Simulation summary

At the HSE06-D3(BJ)//r2SCAN+rVV10 level, the reaction O-H* + SiH2Cl2 → O-SiH2Cl* + HCl (first ligand exchange) on Si(100)-2×1 surface with one OH and one H per dimer and all OH groups aligned on one side of the row (calculated in a cell of 1.18 square nanometers) (remark: its k-points omit Γ, so the gap may be too wide) shows a post-reaction slab LUMO (vs. vacuum, any volatile product removed) of -3.31 eV. At the HSE06-D3(BJ)//r2SCAN+rVV10 level, the etch step (*O)SiCl3 + HF(g) → *OH + SiCl3F(g) (HF breaking the last Si-O back bond; once the site has reacted with 1 HCl) on (0001) face of alpha-quartz SiO₂ bearing 9.7 geminal silanols per square nanometer (computational cell spanning 1.44 nm² in the surface plane) shows an E_LUMO of the reacted slab (E_vac = 0, any gas product removed) of -1.65 eV.